First-principles data

| formula | symmetry | system | method | remark | result |
|---|---|---|---|---|---|
| UCo5 | R-3m | - | r²SCAN | - | largest local moment 2.15 Bohr magnetons; magnetisation μ_0M 0.73 T; absolute value of the spin polarization at E_F 60 % |
| Ba2AgInO4 | P4/mmm | (110) surface | r²SCAN | may be polar | surface energy 1.23 J/m^2 |
| rhombohedral N3Na | - | - | r²SCAN | - | calculated electronic band gap 4.48 eV |
| stannite-type CuInSe4Zn2 | - | - | r²SCAN | - | bulk modulus B_0 63 GPa |